{"formula": "3C-SiC", "sg": "F-43m", "case": "Ca on Si's site, charge +1, 3 unpaired electrons, no free-carrier scattering, 1e20 defects/cm³", "xc": "r2SCAN + T-matrix and Boltzmann transport", "remark": "this method missed its lab check on dopants that give free carriers; the defect's scattering is probably a little low; leaves out scattering by the defect's spin or reorientation; may not be converged in the phonon mesh", "phonon thermal conductivity at 200 K [W/m·K]": 195, "phonon thermal conductivity at 400 K [W/m·K]": 137, "phonon thermal conductivity at 600 K [W/m·K]": 105}